Computed values

| crystal | case | theory | remark | ΔEr for forming the adsorbed products from the non-interacting reactants [eV] |
|---|---|---|---|---|
| clean TiN (100) facet | reaction RuCpEt(CO)2 → Ru(C5H5)Et(CO)* + CO* (RuCpEt(CO)2 = dicarbonyl(cyclopentadienyl)(ethyl)ruthenium) at a full inhibitor layer of aniline (bound by aniline → C6H6N* + ½ H2; 4.5 per nm²), less one molecule per cell,, 1.78 nm² of surface per supercell | optB88-vdW//r2SCAN+rVV10 | not checked against measurements | 0.57 |